First-principles data

Crystal; System; Functional; Remark; Reacting H-I distance at the transition state [Å]; Reacting Ti-O distance at the transition state [Å]; Reacting O-H distance at the transition state [Å]; Reacting Ti-I distance at the transition state [Å]
methylated a-SiO2 slab modeling SiOCH, bearing 2.8 Si-CH3 groups and 1.4 OH groups per nm²; "reaction O-H* + TiI4 → O-TiI3* + HI at a full inhibitor layer of (dimethylamino)trimethylsilane (bound by SiMe3(NMe2) + H* → SiC3H9* + C2H7N; 0.7 per nm²), A = 1.45 nm² per cell"; r2SCAN+rVV10; "one patch of a glass that a learned potential made; the slab may have a lower form"; 1.82; 1.90; 1.30; 3.40